First-principles data

## diamond cubic elemental silicon (No. 227), substitutional selenium dopant, electrically neutral
r2SCAN meta-GGA results
remark: rough, as its electronic state depends on the k-points
nearest-neighbor Se–Si distance: 2.51 Å
Se–Si distance (2nd to 4th nearest Si atoms): 2.56 Å